Simulation summary

We ran DFT-r2SCAN on HgSiSb$_{2}$ (space group R3m, No. 160) (4.5 GPa) and found that its electronic density of states near the Fermi level (within about 0.2 eV) is 0.349 states/eV per atom.
When rock-salt neodymium monosulfide (uniaxially strained by +2.4% along [001]) is calculated with DFT-HSE06, the calculated VBM–CBM gap is 0.00 eV. Experimentally, unstrained NdS (NaCl type, Fm-3m) has a band gap of 0 eV (a metal, no gap).